Simulation summary

## Y2Pd4ZnSi3 (P-4m2), neutral Si vacancy (5-fold site), 30-atom cell, from the pure elements
DFT (r2SCAN) results
formation energy: 1.75 eV